First-principles data

crystal  space group  functional  remark  Fermi-surface average of vF [10⁵ m/s]
NiMg  Pm-3m, no. 221  DFT-PBE  doubtful  4.723